Calculated properties

Mg2In3MnS8 (R-3m, #166), under 1 GPa
functional: HLE17
density of states within about 0.4 eV of the Fermi level: 0.162 states/eV per atom
spin polarisation near the Fermi level: 95.03 %
largest spin moment on one atom: 4.219 μB

BiAsSe (Pnma, #62)
functional: GGA-PBEsol
density of states within about 0.4 eV of the Fermi level: 0.135 states/eV per atom

HgInGa4Se8 (P-42m, #111), +1% biaxial strain parallel to (001)
functional: WC
density of states within about 0.4 eV of the Fermi level: 0.246 states/eV per atom

TaNb6WC4 (P3m1, #156), under 8 GPa
functional: r²SCAN
density of states within about 0.4 eV of the Fermi level: 0.380 states/eV per atom